DFT results

According to spin-polarized r2SCAN+rVV10 on geometries relaxed without spin, a ferroelectric Pca2_1 Hf0.5Zr0.5O2(001) film sandwiched between Ti-terminated TiN(111) electrodes under short-circuit conditions (8 cation planes thick, ordered alloy, rock-salt TiN strained to fit the film, abrupt single-domain model, polarization counted from cubic fluorite, with Ta in place of all the outermost cations and 1/2 O added for each outermost cation at its top interface, at the top electrode) (remark: the same calculation in r2SCAN+rVV10 missed its lab check; includes any change in the interface's bonding) has a change in electron Schottky barrier height on polarization reversal (P away from minus toward the electrode) of 0.14 eV.
At the PBEsol on r2SCAN+rVV10 geometries level, a parallel-plate capacitor of wurtzite-type Al0.67Sc0.33N(0001) with both Mo(110) plates grounded (8 cation planes thick, ordered alloy with zigzag chains of the rarer cation, at -1% biaxial strain, bcc Mo strained to fit the film, abrupt single-domain model) (remark: the same calculation in r2SCAN+rVV10 missed its lab check; the electrode is strained by up to 5.3%; includes any change in the interface's bonding) shows a change in electron Schottky barrier height on polarization reversal (P away from minus toward the electrode) of 0.09 eV.
According to PBEsol on r2SCAN+rVV10 geometries, a short-circuited Mo(110)/Hf0.5Zr0.5O2(001)/Mo(110) capacitor with a polar Pca2_1 film (8 cation planes thick, ordered alloy, bcc Mo strained to fit the film, abrupt single-domain model, polarization counted from cubic fluorite, with 1/2 F added for each outermost cation at its top interface, at the bottom electrode) (remark: the same calculation in r2SCAN+rVV10 missed its lab check; includes any change in the interface's bonding) has a change in electron Schottky barrier height on polarization reversal (P away from minus toward the electrode) of -0.02 eV.
According to PBEsol with a finer k-mesh on r2SCAN+rVV10 geometries, a shorted capacitor of polar (Pca21) HfO2 (111) between Ru(0001) electrodes (6 cation planes thick, hcp Ru strained to fit the film, abrupt single-domain model, polarization counted from cubic fluorite, with 1/2 H added for each outermost cation at its top interface, at the top electrode) (remark: the same calculation in r2SCAN+rVV10 missed its lab check; includes any change in the interface's bonding) has a change in electron Schottky barrier height on polarization reversal (P away from minus toward the electrode) of 0.02 eV.